Formula & Symmetry & System & Method & Result \\
\hline
CaAlSiH & P3m1 & - & DFT (r2SCAN) & mass-specific isochoric heat capacity at 298 K 0.752 J/(g K) \\
Cu2HgSnS4 & I-42m & - & DFT (r2SCAN) & Cu phonon band center 109 cm-1; Hg phonon band center 57 cm-1; Sn phonon band center 139 cm-1; S phonon band center 253 cm-1 \\
RbGd2CuS4 & Cmcm & - & DFT (r2SCAN) & distance between the nearest copper and sulfur atoms 2.33 angstrom; distance between the nearest gadolinium and sulfur atoms 2.73 angstrom; distance between the nearest rubidium and sulfur atoms 3.23 angstrom \\
MnSiO3 (manganese(II) metasilicate) & Pbcn & - & r2SCAN+U & computed Eg 3.17 eV \\
Ba2YInO5 & Cmc21 & electrons & HSE06+SOC & S (900 K, doping 1e+18 cm⁻³) -522 μV K⁻¹; S (900 K, doping 1e+19 cm⁻³) -326 μV K⁻¹; S (900 K, doping 1e+20 cm⁻³) -148 μV K⁻¹ \\
Rb2Bi2(SeO3)3F2 & Cm & n-type carriers & HSE06+SOC & peak thermoelectric power factor per relaxation time at room temperature 3.6 ×10¹⁰ W/(m K² s); peak thermoelectric power factor per relaxation time at 600 K 9.6 ×10¹⁰ W/(m K² s); peak thermoelectric power factor per relaxation time at 900 K 14 ×10¹⁰ W/(m K² s) \\
HfVSi & P4/nmm & - & DFT (r2SCAN) & superconducting Tc for a Coulomb pseudopotential of 0.10 0.00 K; superconducting Tc for a Coulomb pseudopotential of 0.16 0.00 K \\
NaTlNiF6 & P-31c & at 300 K & r2SCAN+U & median mean free path of heat-carrying phonons 10 nm; κ-weighted median phonon speed 1.6 km/s; τ_median of heat-conducting phonons 6.1 ps \\
ordered Hf0.75Zr0.25O2 & P1 & - & DFT (r2SCAN) & longitudinal piezoelectric e constant maximised over direction 1.40 C m⁻²; maximum longitudinal piezoelectric coefficient d33* 3.1 pC/N; highest piezoelectric d constant for shear deformation 7.1 pC/N; magnitude of the piezoelectric charge constant under hydrostatic pressure 7.2 pC/N; maximum longitudinal piezoelectric voltage coefficient 16.0 mV m/N; max. thickness-mode k² 2.7 % \\
brannerite-type manganese(II) metavanadate & C2/m & - & r2SCAN+U & Mn phonon band center 173 cm-1; V phonon band center 373 cm-1; O phonon band center 438 cm-1 \\
La3NiGaS7 & P63 & at 300 K & DFT (r2SCAN) & phonon frequency at 50% of cumulative κ_lat (grain size 100 nm) 43 cm-1; phonon frequency at 90% of cumulative κ_lat (grain size 100 nm) 109 cm-1 \\
ordered Hf0.125Ti0.875N & Fm-3m & at 300 K & DFT (r2SCAN) & wavenumber below which vibrational modes carry 50% of the heat current 99 cm-1; wavenumber below which vibrational modes carry 90% of the heat current 207 cm-1 \\
LiMg(NH3)2(BH4)3 & P63/m & n-type carriers & r2SCAN+SOC & S (300 K, doping 1e+18 cm⁻³) -466 μV K⁻¹; S (300 K, doping 1e+19 cm⁻³) -272 μV K⁻¹; S (300 K, doping 1e+20 cm⁻³) -106 μV K⁻¹; S (300 K, doping 1e+21 cm⁻³) -50 μV K⁻¹ \\
CdCl2 (cadmium dichloride) & R-3m & n-type carriers & HSE06+SOC & S (300 K, doping 1e+18 cm⁻³) -366 μV K⁻¹; S (300 K, doping 1e+19 cm⁻³) -179 μV K⁻¹; S (300 K, doping 1e+20 cm⁻³) -53 μV K⁻¹ \\
RbOH (rubidium hydroxide) & Cmc21 & - & DFT (r2SCAN) & Raman shift of the strongest line 3561 cm-1; percent of the area under the Raman spectrum due to the strongest band 56; Raman efficiency dS/dΩ of the most intense line 91 ×10⁻⁹ per cm per sr; spectrally integrated Raman efficiency (all bands) 160 ×10⁻⁹ per cm per sr; mean optical dielectric constant 2.47 \\
Mg3SeS2 & Immm & n-type carriers & r2SCAN+SOC & S (300 K, doping 1e+18 cm⁻³) -451 μV K⁻¹; S (300 K, doping 1e+19 cm⁻³) -258 μV K⁻¹; S (300 K, doping 1e+20 cm⁻³) -95 μV K⁻¹; S (300 K, doping 1e+21 cm⁻³) -24 μV K⁻¹ \\